First-principles data

[r2SCAN+rVV10] PdTaF₆ (C2/m, No. 12): elastic constant (C46) = -13.0 GPa
[r2SCAN+U] MnTa₃(PO₄)₆ (P1, No. 1): magnetisation = 0.098 T
[DFT (r2SCAN)] Y₂WMnSi₂C (Cm, No. 8): elastic constant (C44) = 108 GPa, elastic constant (C55) = 75.8 GPa, elastic constant (C66) = 81.1 GPa, elastic constant (C15) = 20.4 GPa, elastic constant (C25) = -5.9 GPa, elastic constant (C35) = -7.0 GPa
[hybrid DFT (HSE06)] MgP4 (P21/c): calculated band gap = 1.2 eV
[DFT (r2SCAN)] SrCu3Se3 (R-3): volume = 22 Å³ per atom
[r2SCAN+rVV10] C₈H₁₂CdCl₂N₆O₆ (P1̄, No. 2): mean Bader charge (Cd) = 1.26 e, mean Bader charge (C) = 0.88 e, mean Bader charge (O) = -0.91 e, mean Bader charge (N) = -0.94 e, mean Bader charge (H) = 0.35 e, mean Bader charge (Cl) = -0.69 e
[r2SCAN+rVV10] Ba₆Bi₂NF (Fm3̄m, No. 225): mean Bader charge (Ba) = 1.11 e, mean Bader charge (Bi) = -1.92 e, mean Bader charge (N) = -1.87 e, mean Bader charge (F) = -0.91 e
[hybrid DFT (HSE06)] Cs2NpO4(O2) (Immm): calculated band gap = 2.7 eV
[DFT (r2SCAN)] Ba₃Ag₂Ga₉ (Immm, No. 71): reflectance (450 nm) = 60 %, reflectance (550 nm) = 61 %, reflectance (633 nm) = 60 %, reflectance (650 nm) = 60 %
[r2SCAN+rVV10] Ni₂SnSe₃ (R3̄m, No. 166): states at Fermi level with spin-orbit coupling = 0.42 per eV per atom
[DFT (r2SCAN)] Sr₃NbN₃ (P6₃/m, No. 176): mean Bader basin volume (Sr) = 20.1 Å³, mean Bader basin volume (Nb) = 22.1 Å³, mean Bader basin volume (N) = 21.9 Å³
[DFT (r2SCAN)] Ca₃Pd₆Ga₂ (Im3̄m, No. 229): electrons per atom (filled shells, Pd 4d) = 9.4, band centre from the Fermi level (filled shells, Pd 4d) = -3.07 eV, electrons per atom (filled shells, Ga 4s) = 1.4, band centre from the Fermi level (filled shells, Ga 4s) = -6.74 eV, electrons per atom (filled shells, Ga 4p) = 2.3, band centre from the Fermi level (filled shells, Ga 4p) = -3.21 eV
[r2SCAN+U+rVV10] InSnVBr6 (P312): electrons per atom (filled shells, In 5s) = 1.9, band centre from the valence band top (filled shells, In 5s) = -2.79 eV, electrons per atom (filled shells, In 5p) = 0.9, electrons per atom (filled shells, Sn 5s) = 1.7, band centre from the valence band top (filled shells, Sn 5s) = -6.02 eV, electrons per atom (filled shells, Sn 5p) = 1.6
[DFT (r2SCAN)] Sc₂RuGe (P4/mmm, No. 123): mean Bader basin volume (Sc) = 10.7 Å³, mean Bader basin volume (Ru) = 24.3 Å³, mean Bader basin volume (Ge) = 24.1 Å³
[DFT (r2SCAN)] LaPtAl₂Ge (I4mm, No. 107): plasma frequency = 3.77 eV, rms Fermi velocity = 6.60 ×10⁵ m/s, resistivity times mean free path = 23.8 ×10⁻¹⁶ Ω m², lowest plasma frequency = 3.54 eV, highest plasma frequency = 3.88 eV, resistivity times mean free path along best axis = 23.6 ×10⁻¹⁶ Ω m²
[DFT (r2SCAN)] Nb₄SnC₂P (P6̄m2, No. 187): mean Bader basin volume (Nb) = 13.0 Å³, mean Bader basin volume (Sn) = 24.7 Å³, mean Bader basin volume (C) = 11.7 Å³, mean Bader basin volume (P) = 18.3 Å³